Q: What does DFT-LDA give for ordered Sn$_{0.5}$Ge$_{0.5}$O$_{2}$ (Cmmm, orthorhombic) (uniaxial [100] strain of +4.5%)?
A: The lowest ω$_{opt}$(Γ) (< 0 if imaginary) is 125.5 cm^-1.

Task: estimate the PET-MAD-S 1.6 (machine-learned potential) result for ZrVSi2 (Pmmm) (on the lattice of TiVSi2).
Answer: lowest ω$_{opt}$(Γ) (< 0 if imaginary) -129.6 cm^-1